[GGA-PBEsol] La-Rh-In compound La₃RhIn₄ (Im-3m): E_form = -0.20 eV atom⁻¹
[HSE06 hybrid DFT] francium magnesium fluoride (Fr₂MgF₄) (I4/mmm), (100) slab, slab thickness = 6.3 Å: average nearest-neighbor distance = 2.293 Å, vertical distance between the film's topmost and bottommost nuclei = 4.325 Å, smallest interatomic separation = 1.931 Å
[r²SCAN+D3(BJ)] Rh-Zn-Ga compound RhZn₂Ga (P6₃/mmc), (0001) slab, slab thickness = 15.8 Å: surface energy σ = 1.47 J/m²
[MACE-MPA-0 (machine-learned potential)] Ag-Cu-Al compound AgCuAl (I4mm): GH = 22.51 GPa, Hill-averaged Young's modulus = 62.74 GPa, C11 = 99.09 GPa, C12 = 96.17 GPa, C13 = 94.18 GPa, C33 = 128.5 GPa
[HSE06+D3] Li₂HfCl₆ (lithium hexachlorohafnate) (R-3): atomic volume = 23.0 A^3/atom
[HSE06 hybrid DFT] Sr-Pd-Al compound SrPdAl₃ (I4mm), (100) slab, slab thickness = 8.7 Å: vacuum work function = 3.75 eV
[DFT-LDA] cobalt aluminum silicide (Co₂AlSi₂) (P-3m1), gold replacing cobalt, site fraction 1/12: DOS within ~0.4 eV of EF = 0.263 states/eV per atom
[GGA-PBEsol] Fe-Co-Pd compound Fe₆CoPd₅ (Immm), (001) slab, slab thickness = 16.8 Å: calculated band-gap energy = 0.00 eV
[GGA-PBEsol] La₄P₃F (Cmmm), boron replacing phosphorus (site 1 of 2), site fraction 1/12: DOS within ~0.4 eV of EF = 0.429 states/eV per atom
[LAK] Li₆VSbO₈ (P2) (remark: doubtful): harmonic mean of the directional hole effective masses = 1.895 m0
[GGA-PBEsol] Ru-Ni compound Ru₅Ni₃ (P-6m2), (11-20) slab, slab thickness = 6.6 Å: DOS within ~0.2 eV of EF = 1.614 states/eV per atom
[SOGGA] scandium zinc silicide (Sc₃Zn₄Si₂) (P-62m) (remark: doubtful: it includes the strain energy of another functional's geometry): E_form = -0.62 eV atom⁻¹